LC-ωPBE-D3(BJ)/SMD//B3LYP-D4 with no outer waters gives the aqueous equilibrium [FeF3(H2O)2]⁻ + F⁻ ⇌ [FeF4]²⁻ + 2 H2O (remark: the same calculation in ωB97M-V/SMD missed its lab check; the method's mean absolute error on like measurements is 8.8 log units) a log10 of the binding constant at 25 °C of 9.3.
ωB97M-V/SMD//B3LYP-D4 with no outer waters predicts that the aqueous equilibrium [Ru(H2O)6]³⁺ + C2H3N ⇌ [Ru(C2H3N)(H2O)5]³⁺ + H2O (ligand, in any protonation state: acetonitrile) (remark: this method missed its lab check; the method's mean absolute error on like measurements is 8.1 log units) has a log10 of the binding constant at 25 °C of 4.0 and a standard Gibbs energy of reaction at 25 °C of -22.7 kJ/mol.